Task: estimate the r2SCAN meta-GGA result for CoFeF5 [P21/c].
Answer: calculated gap between occupied and unoccupied bands at the sampled k-points (may overestimate the band gap, reported as 0 below 0.1 eV) 0.87 eV

Task: estimate the PBE+U result for orthorhombic Dy3EuZn5Si6 [Cmc21, #36] (remark: 4f levels left out).
Answer: calculated gap between occupied and unoccupied bands at the sampled k-points (may overestimate the band gap, reported as 0 below 0.1 eV) 0.00 eV

Task: estimate the r2SCAN meta-GGA result for tetragonal RbBa2V3O10 [P4/mmm, #123].
Answer: calculated gap between occupied and unoccupied bands at the sampled k-points (may overestimate the band gap, reported as 0 below 0.1 eV) 0.30 eV

Task: estimate the PBE+U result for trigonal LiErV3O8 [P3m1, #156] (remark: 4f levels left out).
Answer: calculated gap between occupied and unoccupied bands at the sampled k-points (may overestimate the band gap, reported as 0 below 0.1 eV) 1.47 eV

Task: estimate the DFT (PBE) result for tetragonal TbNiAs2 [P4/nmm, #129] (remark: 4f levels left out).
Answer: calculated gap between occupied and unoccupied bands at the sampled k-points (may overestimate the band gap, reported as 0 below 0.1 eV) 0.00 eV

Q: What does DFT (PBE) give for ZrFe4Sb2 [P42/mnm]?
A: The calculated gap between occupied and unoccupied bands at the sampled k-points (may overestimate the band gap, reported as 0 below 0.1 eV) is 0.00 eV.

Q: What does PBE+U give for triclinic NaTi2V6O13 [P1, #1]?
A: The calculated gap between occupied and unoccupied bands at the sampled k-points (may overestimate the band gap, reported as 0 below 0.1 eV) is 0.77 eV.

Task: estimate the DFT (PBE) result for cubic Nd3Mn4Ga4 [I-43m, #217] (remark: 4f levels left out).
Answer: calculated gap between occupied and unoccupied bands at the sampled k-points (may overestimate the band gap, reported as 0 below 0.1 eV) 0.00 eV